{"formula": "La2HfO5", "sg": "Pnma", "case": "(101) surface", "xc": "r2SCAN meta-GGA", "surface energy [J/m2]": 0.99}
{"formula": "TiHg", "sg": "P4/mmm", "xc": "r2SCAN meta-GGA", "largest atomic moment [μB]": 1.00, "magnetisation [T]": 0.00, "size of the spin polarisation at Fermi level [%]": 0.00, "lead of parallel spins over the best other order [meV per magnetic atom]": -6}
{"formula": "orthoferrite TbFeO3", "xc": "r2SCAN+U", "shear modulus [GPa]": 91, "Young's modulus [GPa]": 237}
{"formula": "PrAsTe", "sg": "Pnma", "xc": "HSE06 hybrid DFT", "remark": "4f levels left out", "calculated least direct gap [eV]": 0.48, "calculated band gap with spin-orbit coupling [eV]": 0.40}
{"formula": "GaCrTeO6", "sg": "P42nm", "xc": "r2SCAN meta-GGA", "formation energy [eV/atom]": -1.78}
{"formula": "lanthanum lead antimonide (La4PbSb2)", "sg": "I-42d", "case": "(100) surface plane", "xc": "r2SCAN+rVV10", "surface energy [J/m2]": 0.94}
{"formula": "PdSrTeO6", "sg": "P312", "case": "V_O defect", "xc": "r2SCAN, against HSE06's band edges", "O vacancy's donor level below the conduction-band bottom [eV]": 1.78, "defect's deepest level, from the nearer band edge [eV]": 1.64, "defect's acceptor level, above the valence-band top [eV]": 2.72}
{"formula": "scandium cobalt germanide (ScCoGe2)", "sg": "Pbam", "xc": "r2SCAN meta-GGA", "bulk modulus [GPa]": 116}
{"formula": "strontium zinc niobium oxide (Sr5ZnNb36O96)", "sg": "C2", "xc": "r2SCAN meta-GGA", "calculated band gap [eV]": 2.44}
{"formula": "Ni2Te4Br", "sg": "R-3m", "case": "orbitals: Br Ni Te", "xc": "r2SCAN+rVV10", "depth of a free layer's highest filled level below the vacuum's [eV]": 4.60, "step in the vacuum level across a free layer [eV]": 0.00, "calculated excess of a free layer's band gap over the crystal's [eV]": 0.00, "net moment of a free layer [μB per nm²]": 0, "exfoliation energy [meV/Å²]": 33.6}
{"formula": "barium lead nitride (Ba3PbN)", "sg": "P63/mmc", "xc": "r2SCAN meta-GGA", "bulk modulus [GPa]": 23}
{"formula": "CdNa2SiO4", "sg": "Pc", "xc": "r2SCAN meta-GGA", "bulk modulus [GPa]": 75}
{"formula": "potassium mercury tin sulfide (K2HgSnS4)", "sg": "I-42m", "xc": "r2SCAN+rVV10", "bulk modulus [GPa]": 29}
{"formula": "Y2Ni2Ga intermetallic", "sg": "Immm", "case": "(001) surface plane, NM calculation", "xc": "r2SCAN meta-GGA", "work function [eV]": 2.40}
{"formula": "U2Pt3Al intermetallic", "sg": "C2/m", "xc": "r2SCAN meta-GGA", "net magnetic moment [μB/atom]": 0.00}
{"formula": "Rb2GeTeO6", "sg": "R3", "xc": "HSE06 hybrid DFT", "calculated band gap [eV]": 4.58}
{"formula": "titanium tin oxide (TiSn7O16)", "sg": "Immm", "case": "vanadium-for-Sn substitution", "xc": "derived from HSE06, and from the study of a defect (r2SCAN, against HSE06's band edges)", "distance of V's acceptor level from the nearer band edge [eV]": 0.44}
{"formula": "ordered Ba0.125Ca0.875F2", "sg": "Fm-3m", "xc": "PBE0", "volume [Å³/atom]": 14.4}
{"formula": "holmium scandium oxide (Ho3ScO6)", "sg": "R-3", "xc": "derived from a search for surface states (r2SCAN)", "remark": "may differ on a face or cut of like energy; 4f levels left out", "share of the crystal's semilocal gap that the face keeps [%]": 66}
{"formula": "Al7ScAg16B8O32", "sg": "I-4", "xc": "HSE06 hybrid DFT", "calculated band gap [eV]": 2.15}
{"formula": "sodium zirconium telluride (NaZr3Te6)", "sg": "P-31m", "xc": "optB86b-vdW", "formation energy [eV/atom]": -0.92}
{"formula": "santarosaite (copper(II) metaborate)", "xc": "r2SCAN+U", "density [g/cm³]": 4.00, "energy above competing phases [meV/atom]": -53, "lab value": "density = 3.859 g/cm³ (298 K)"}
{"formula": "magnesium beryllium telluride (MgBeTe2)", "sg": "I-42d", "xc": "the RPA on the rivals' mixture (on r2SCAN's orbitals)", "energy above the rivals' mixture by the RPA [meV per atom]": 39}
{"formula": "tin vanadium oxide (SnVO4)", "sg": "I41md", "xc": "r2SCAN meta-GGA", "volume [Å³/atom]": 10.9}